- a-Si₃N₄ with an areal density of 4.3 per nm² for NH₂ and 4.3 per nm² for NH, RuO4 adsorbed on a full inhibitor layer of pivalic acid (bound by tBuCOOH + NH2* → C5H9O2* + NH3; 3.4 per nm²), less one molecule per cell,, 10 Pa gas pressure, 1.16 nm² cell: transition-state theory on HSE06-D3(BJ)//r2SCAN+rVV10 (remark: not checked against measurements; one patch of a glass that a learned potential made; the slab has a lower form; with estimated vibrations) log10 of the equilibrium fractional coverage by the intact molecule at 250 °C, ignoring reactions -5.7
- clean Cu(111), bis(cyclopentadienyl)ruthenium adsorbed on a full inhibitor layer of butylphosphonic acid (bound by BuPO3H2 → PC4H10O3* + ½ H2; 5.4 per nm²), 10 Pa gas pressure, 1.48 nm² cell: transition-state theory on r2SCAN+rVV10 (remark: not checked against measurements; with estimated vibrations) log10 of the equilibrium fractional coverage by the intact molecule at 250 °C, ignoring reactions -8.9
- a-HfO₂ with a surface OH coverage of 6.7 per nm², MoCl5 adsorbed on a full inhibitor layer of ethanol (bound by EtOH + OH* → C2H5O* + H2O; 5.9 per nm²), less one molecule per cell,, 10 Pa gas pressure, 1.19 nm² cell: transition-state theory on rev-vdW-DF2//r2SCAN+rVV10 (remark: not checked against measurements; its electronic state is in doubt; one patch of a glass that a learned potential made; the adsorbed precursor has a lower state, perhaps behind a barrier; with estimated vibrations) log10 of the equilibrium fractional coverage by the intact molecule at 400 °C, ignoring reactions -8.9
- SiO₂ (amorphous, dried, strained exposed Si, 1.4 free OH/nm²), B2H6 adsorbed, 10 Pa gas pressure, 1.45 nm² cell: transition-state theory on r2SCAN+rVV10 (remark: not checked against measurements; one patch of a glass that a learned potential made; the slab has a lower form) log10 of the equilibrium fractional coverage by the intact molecule at 250 °C, ignoring reactions -7.1
- bare TiN(100) surface, W(CO)6 adsorbed, 10 Pa gas pressure, 1.16 nm² cell: transition-state theory on rev-vdW-DF2//r2SCAN+rVV10 (remark: not checked against measurements) log10 of the equilibrium fractional coverage by the intact molecule at 250 °C, ignoring reactions -4.8
- clean Ru(0001), (2,4-dimethylpentadienyl)(ethylcyclopentadienyl)ruthenium adsorbed on a full inhibitor layer of (dimethylamino)trimethylsilane (bound by SiMe3(NMe2) → SiC5H14N* + ½ H2; 1.9 per nm²), 10 Pa gas pressure, 1.57 nm² cell: transition-state theory on optB88-vdW//r2SCAN+rVV10 (remark: not checked against measurements; with estimated vibrations) log10 of the equilibrium fractional coverage by the intact molecule at 250 °C, ignoring reactions -7.8
- clean Mo(110), MoO2Cl2 adsorbed on a full inhibitor layer of 1-hexyne (bound by BuCCH → C6H9* + ½ H2; 5.9 per nm²), less one molecule per cell,, 10 Pa gas pressure, 1.54 nm² cell: transition-state theory on r2SCAN+rVV10 (remark: not checked against measurements; it binds more strongly between the inhibitors; with estimated vibrations) log10 of the equilibrium fractional coverage by the intact molecule at 400 °C, ignoring reactions -8.6
- amorphous Al2O3 with 7.2 OH per nm², MoO2Cl2 adsorbed on a full inhibitor layer of acetylacetone (enol) (bound by Hacac + OH* → C5H7O2* + H2O; 3.6 per nm²), less one molecule per cell,, 1.11 nm² cell, gas at 10 Pa: transition-state theory on r2SCAN+rVV10 (remark: not checked against measurements; it binds more strongly between the inhibitors; one patch of a glass that a learned potential made; rates may be too high at low temperature; the slab has a lower form; with estimated vibrations) log10 of the equilibrium fractional coverage by the intact molecule at 400 °C, ignoring reactions -10.4
- clean Pt(111), MoCl5 adsorbed on a full inhibitor layer of 3-hexyne (bound by hexyne → C6H9* + ½ H2; 3.0 per nm²), 10 Pa gas pressure, 1.67 nm² cell: transition-state theory on optB88-vdW//r2SCAN+rVV10 (remark: not checked against measurements; each molecule is taken to wait as the bound ion; the adsorbed precursor is ionized, so this holds only at about one per cell; with estimated vibrations) log10 of the equilibrium fractional coverage by the intact molecule at 400 °C, ignoring reactions -1.4
- clean W(110), tetrakis(tert-butoxo)hafnium adsorbed on a full inhibitor layer of acetylacetone (enol) (bound by Hacac → C5H7O2* + ½ H2; 2.7 per nm²), 10 Pa gas pressure, 1.48 nm² cell: transition-state theory on r2SCAN+rVV10 (remark: not checked against measurements; with estimated vibrations) log10 of the equilibrium fractional coverage by the intact molecule at 250 °C, ignoring reactions -9.4
- amorphous MoO₃ with 4.1 × 10¹⁴ OH/cm² (model of Mo native oxide), tetrakis(dimethylamido)hafnium adsorbed on a full inhibitor layer of aniline (bound by aniline + OH* → C6H6N* + H2O; 2.7 per nm²), 10 Pa gas pressure, 1.46 nm² cell: transition-state theory on optB88-vdW//r2SCAN+rVV10 (remark: not checked against measurements; one patch of a glass that a learned potential made; with estimated vibrations) log10 of the equilibrium fractional coverage by the intact molecule at 250 °C, ignoring reactions 0.0
- Si(100)-(2×1):H with one H per dimer atom, tricarbonyl(cycloheptatriene)molybdenum adsorbed, 10 Pa gas pressure, 1.18 nm² cell: transition-state theory on ωB97M-V//r2SCAN+rVV10 (remark: not checked against measurements) log10 of the equilibrium fractional coverage by the intact molecule at 250 °C, ignoring reactions -8.3
- bare C54-TiSi₂(001) slab, HfCl4 adsorbed on a full inhibitor layer of ethanol (bound by EtOH → C2H5O* + H*; 5.1 per nm²), less one molecule per cell,, 10 Pa gas pressure, 1.57 nm² cell: transition-state theory on r2SCAN+rVV10 (remark: not checked against measurements; the slab has a lower form; with estimated vibrations) log10 of the equilibrium fractional coverage by the intact molecule at 250 °C, ignoring reactions -8.0
- a-TiO₂ with a surface OH coverage of 4.1 per nm², MoCl5 adsorbed on a full inhibitor layer of butanethiol (bound by BuSH + OH* → C4H9S* + H2O; 2.7 per nm²), less one molecule per cell,, 10 Pa gas pressure, 1.46 nm² cell: transition-state theory on r2SCAN+rVV10 (remark: not checked against measurements; one patch of a glass that a learned potential made; with estimated vibrations) log10 of the equilibrium fractional coverage by the intact molecule at 400 °C, ignoring reactions -1.5